{"formula": "InIrMgTi", "sg": "F-43m, no. 216", "xc": "DFT-r2SCAN", "reciprocal of the direction-averaged inverse hole effective mass [m0]": 0.683, "Voigt–Reuss–Hill shear modulus [GPa]": 45.00, "modulus of elasticity (Hill average) [GPa]": 122.6, "single-crystal elastic constant C11 [GPa]": 172.8, "single-crystal elastic constant C12 [GPa]": 135.4}
{"formula": "OSiSr3", "sg": "Imma, no. 74", "xc": "DFT-r2SCAN", "reciprocal of the direction-averaged inverse hole effective mass [m0]": 0.138}
{"formula": "AcBLi2S2Se2", "sg": "Fmm2, no. 42", "xc": "AK13", "reciprocal of the direction-averaged inverse hole effective mass [m0]": 0.951}
{"formula": "AlPS4", "sg": "I-4, no. 82", "xc": "r2SCAN+rVV10", "remark": "doubtful", "reciprocal of the direction-averaged inverse hole effective mass [m0]": 0.932}
{"formula": "Mg2S7Zn5", "sg": "R3m, no. 160", "xc": "DFT-PBEsol", "reciprocal of the direction-averaged inverse hole effective mass [m0]": 0.534, "Voigt–Reuss–Hill shear modulus [GPa]": 27.21, "modulus of elasticity (Hill average) [GPa]": 72.44, "single-crystal elastic constant C11 [GPa]": 111.8, "single-crystal elastic constant C12 [GPa]": 54.92}
{"formula": "NaK3S2", "sg": "P-4m2", "xc": "DFT-PBEsol", "reciprocal of the direction-averaged inverse hole effective mass [m0]": 3.099, "Voigt–Reuss–Hill shear modulus [GPa]": 8.68, "modulus of elasticity (Hill average) [GPa]": 23.04, "single-crystal elastic constant C11 [GPa]": 34.34, "single-crystal elastic constant C12 [GPa]": 19.06}
{"formula": "Al4AsPSb2", "sg": "I-4, no. 82", "xc": "BEEF-vdW", "reciprocal of the direction-averaged inverse hole effective mass [m0]": 0.270}
{"formula": "BGa3P4", "sg": "R3m, no. 160", "xc": "DFT-PBEsol", "reciprocal of the direction-averaged inverse hole effective mass [m0]": 0.230, "Voigt–Reuss–Hill shear modulus [GPa]": 59.96, "modulus of elasticity (Hill average) [GPa]": 148.8, "single-crystal elastic constant C11 [GPa]": 173.6, "single-crystal elastic constant C12 [GPa]": 54.77}
{"formula": "Cl6GeKTl", "sg": "F-43m, no. 216", "xc": "DFT-r2SCAN", "remark": "doubtful", "reciprocal of the direction-averaged inverse hole effective mass [m0]": 1.534}
{"formula": "AgSc2AsSe2", "sg": "I-4m2", "xc": "DFT-PBEsol", "reciprocal of the direction-averaged inverse hole effective mass [m0]": 0.859, "Voigt–Reuss–Hill shear modulus [GPa]": 6.52, "modulus of elasticity (Hill average) [GPa]": 18.82, "single-crystal elastic constant C11 [GPa]": 73.68, "single-crystal elastic constant C12 [GPa]": 52.59}
{"formula": "Cd4HgSe2Te3", "sg": "R3m, no. 160", "xc": "DFT-r2SCAN", "reciprocal of the direction-averaged inverse hole effective mass [m0]": 0.146}
{"formula": "CuLaMgP2", "sg": "P3m1, no. 156", "xc": "DFT-PBEsol", "reciprocal of the direction-averaged inverse hole effective mass [m0]": 0.385, "Voigt–Reuss–Hill shear modulus [GPa]": 45.11, "modulus of elasticity (Hill average) [GPa]": 114.6, "single-crystal elastic constant C11 [GPa]": 152.6, "single-crystal elastic constant C12 [GPa]": 46.66}
{"formula": "InGaAlAs3", "sg": "Imm2", "xc": "DFT-r2SCAN", "reciprocal of the direction-averaged inverse hole effective mass [m0]": 0.163}
{"formula": "MgZn5GeO8", "sg": "Immm", "xc": "DFT-r2SCAN", "reciprocal of the direction-averaged inverse hole effective mass [m0]": 0.856, "max. Γ phonon freq. (computed cell) [cm-1]": 612.9, "energy of mixing ΔE_mix (reference states: Mg6GeO8 and Zn6GeO8, both in space group Fm-3m) [meV atom⁻¹]": -0.541}
{"formula": "BBaCuSe3", "sg": "C2/m, no. 12", "xc": "DFT-PBEsol", "remark": "doubtful", "reciprocal of the direction-averaged inverse hole effective mass [m0]": 0.490}
{"formula": "Ag2Au2TeSe", "sg": "Cmm2", "xc": "rVV10", "remark": "doubtful: the gap is so narrow that the bands may be inverted", "reciprocal of the direction-averaged inverse hole effective mass [m0]": 0.281}
{"formula": "BrCaI3Sr", "sg": "C2/m, no. 12", "xc": "DFT-r2SCAN", "reciprocal of the direction-averaged inverse hole effective mass [m0]": 0.915}
{"formula": "Al2CO", "sg": "I-42d, no. 122", "xc": "DFT-r2SCAN", "reciprocal of the direction-averaged inverse hole effective mass [m0]": 1.317}
{"formula": "Ba2O6PdZr", "sg": "Fm-3m, no. 225", "xc": "optB88-vdW", "remark": "doubtful", "reciprocal of the direction-averaged inverse hole effective mass [m0]": 2.602}
{"formula": "LiNaS4V2", "sg": "P-3m1, no. 164", "xc": "TASK", "reciprocal of the direction-averaged inverse hole effective mass [m0]": 1.051}
{"formula": "CdLi2SSe2SiTe", "sg": "Cm, no. 8", "xc": "DFT-r2SCAN", "reciprocal of the direction-averaged inverse hole effective mass [m0]": 1.127, "max. Γ phonon freq. (computed cell) [cm-1]": 490.7, "energy of mixing ΔE_mix (reference states: Li2CdSiSe3Te and Li2CdSiS3Te, both in space group Cm) [meV atom⁻¹]": -2.830}
{"formula": "Al5PAs4", "sg": "I-4m2", "xc": "DFT-PBEsol", "reciprocal of the direction-averaged inverse hole effective mass [m0]": 0.255, "Voigt–Reuss–Hill shear modulus [GPa]": 40.71, "modulus of elasticity (Hill average) [GPa]": 103.4, "single-crystal elastic constant C11 [GPa]": 137.5, "single-crystal elastic constant C12 [GPa]": 31.24}
{"formula": "GeMgO3", "sg": "P2_1/m, no. 11", "xc": "rVV10", "reciprocal of the direction-averaged inverse hole effective mass [m0]": 3.787, "Voigt–Reuss–Hill shear modulus [GPa]": 29.31, "modulus of elasticity (Hill average) [GPa]": 76.12, "VRH Poisson's ratio": 0.298}
{"formula": "As3I4SbTe4", "sg": "Cm, no. 8", "xc": "r2SCAN+D3(BJ)", "reciprocal of the direction-averaged inverse hole effective mass [m0]": 0.852, "max. Γ phonon freq. (computed cell) [cm-1]": 208.0, "energy of mixing ΔE_mix (reference states: TeAsI and TeSbI, both in space group P21/m) [meV atom⁻¹]": 2.810}
{"formula": "Ba3CaTe4", "sg": "P4/mmm, no. 123", "xc": "r2SCAN+D3(BJ)", "reciprocal of the direction-averaged inverse hole effective mass [m0]": 0.428}
{"formula": "LiNa3Se2", "sg": "P-4m2, no. 115", "xc": "DFT-r2SCAN", "reciprocal of the direction-averaged inverse hole effective mass [m0]": 0.855}
{"formula": "GaInTe5", "sg": "I-4, no. 82", "xc": "DFT-r2SCAN", "reciprocal of the direction-averaged inverse hole effective mass [m0]": 0.506, "Voigt–Reuss–Hill shear modulus [GPa]": 15.47, "modulus of elasticity (Hill average) [GPa]": 35.86, "max. Γ phonon freq. (computed cell) [cm-1]": 210.5, "energy of mixing ΔE_mix (reference states: Ga2Te5 and In2Te5, both in space group I4/m) [meV atom⁻¹]": 5.023, "VRH Poisson's ratio": 0.159}
{"formula": "Au2CaSb2Sr3", "sg": "P-4m2, no. 115", "xc": "SOGGA", "reciprocal of the direction-averaged inverse hole effective mass [m0]": 0.088, "Voigt–Reuss–Hill shear modulus [GPa]": 26.60, "modulus of elasticity (Hill average) [GPa]": 66.81, "max. Γ phonon freq. (computed cell) [cm-1]": 177.6, "energy of mixing ΔE_mix (reference states: Sr2AuSb and Ca2AuSb, both in space group Fm-3m) [meV atom⁻¹]": 7.975, "VRH Poisson's ratio": 0.256}
{"formula": "S2Se4Sn2Zr", "sg": "P3m1, no. 156", "xc": "DFT-r2SCAN", "reciprocal of the direction-averaged inverse hole effective mass [m0]": 0.620}
{"formula": "Al2As5GaIn2", "sg": "I-4m2, no. 119", "xc": "DFT-PBEsol", "reciprocal of the direction-averaged inverse hole effective mass [m0]": 0.093, "Voigt–Reuss–Hill shear modulus [GPa]": 33.88, "modulus of elasticity (Hill average) [GPa]": 86.47, "single-crystal elastic constant C11 [GPa]": 116.8, "single-crystal elastic constant C12 [GPa]": 27.47}
{"formula": "As2Mg2PSbSi2", "sg": "C2, no. 5", "xc": "OFR2", "reciprocal of the direction-averaged inverse hole effective mass [m0]": 0.264, "energy of mixing ΔE_mix (reference states: Mg2Si2PAs3 and Mg2Si2PSb3, both in space group C2) [meV atom⁻¹]": 7.692}
{"formula": "ClHNa2O", "sg": "P2_1/m, no. 11", "xc": "DFT (LDA)", "remark": "doubtful", "reciprocal of the direction-averaged inverse hole effective mass [m0]": 1.732}